| compound | symmetry | system | functional | result |
|---|---|---|---|---|
| AuInSn | P42/mmc, #131 | - | r2SCAN meta-GGA | Au 5d orbital occupancy per atom 9.6; barycentre of the filled part of the Au 5d band referenced to the Fermi energy -5.48 eV; In 5s orbital occupancy per atom 1.3; barycentre of the filled part of the In 5s band referenced to the Fermi energy -5.52 eV; In 5p orbital occupancy per atom 2.0; barycentre of the filled part of the In 5p band referenced to the Fermi energy -3.93 eV |
| Cs2AgMgF6 | P4/mmm | - | HSE06 hybrid DFT | largest unsigned sphere-projected magnetic moment among silver sites 0.56 Bohr magnetons |
| Li2MnBr4 | Cmmm, #65 | - | HSE06 hybrid DFT | calculated band-gap energy 4.52 eV |
| Mn3SnN antiperovskite | - | 119Sn Mössbauer effect | r2SCAN meta-GGA | δ(Sn) relative to CaSnO3 or SnO2 1.76 mm/s; Sn quadrupole splitting -0.39 mm/s; principal EFG component Vzz at the Sn site 4.65 ×10²¹ V/m²; Sn quadrupolar asymmetry parameter ηQ 0.00 |